Simulation summary

With BEEF-vdW, we obtain for a (10-10)-oriented Co5 Ni1 surface (P-62m) (3.7 Å thick) a density of states within about 0.2 eV of the Fermi level of 1.495 states/eV per atom, a spin polarisation near the Fermi level of -80.29 % and a largest spin moment on one atom of 1.910 μB. Calculations on a (110)-oriented Ge4 Hf1 Sc1 surface (Amm2) (8.0 Å thick) with HSE06 yield a density of states within about 0.2 eV of the Fermi level of 0.348 states/eV per atom. Calculations on Cs1 F6 Pt1 (R-3m) with r²SCAN+SOC yield a density of states within about 0.2 eV of the Fermi level of 0.701 states/eV per atom. With PBEsol, we obtain for a (10-11)-oriented Al2 Nb2 Ti3 surface (R-3m) (7.6 Å thick) a density of states within about 0.2 eV of the Fermi level of 1.348 states/eV per atom.